Calculated properties

Formula & Space group & Method & Calculated VBM–CBM gap [eV] \\
\hline
MgSn3O4 & I4mm & PBE+D3(BJ) & 1.33 \\